compound  space group  case  method  remark  result
HfTaAlC  P-3m1  -  PET-OMat-S (machine-learned potential)  -  G_Hill 103.7 GPa; Hill Young's modulus EH 254.4 GPa; elastic stiffness coefficient c11 286.9 GPa; elastic stiffness coefficient c12 79.46 GPa; elastic stiffness coefficient c13 96.66 GPa; elastic stiffness coefficient c33 275.3 GPa
PbPd₂O₃  Cmmm  P = 12 GPa  PET-MAD-S 1.6 (machine-learned potential)  -  cell volume per atom 13.0 Å³/atom
MgS  P6₃mc  ε_biax = -1% in the (0001) plane  GGA-PBEsol  -  electron effective mass m* 0.25 m0
SrAl₂NbO₆  P4/mmm  -  MACE-MPA-0 (machine-learned potential)  -  elastic stiffness coefficient c44 133.7 GPa
CoPt2Al  R3m  -  PET-OMat-S (machine-learned potential)  -  elastic stiffness coefficient c44 59.04 GPa; Poisson's ratio (Hill) 0.325; longitudinal wave velocity of the polycrystalline aggregate 4.513 km/s; vt (polycrystal) 2.300 km/s; Debye temperature from elastic constants 317.2 K
Mg3SeTe2  P3m1  -  GGA-PBE  -  lowest optical phonon frequency at Γ (imaginary shown as negative) 35.44 cm^-1; one-third of the trace of the high-frequency dielectric tensor 5.288; zero-frequency electronic refractive index (directional average) 2.300
W₇Re  C2/m  -  SevenNet-0 (machine-learned potential)  without LO-TO splitting  maximum zone-center phonon frequency (no LO-TO splitting) 134 cm^-1
Ta₂TiVC₄  P2/m  ε_biax = +2% in the (001) plane  MACE-MPA-0 (machine-learned potential)  -  cell volume per atom 10.7 Å³/atom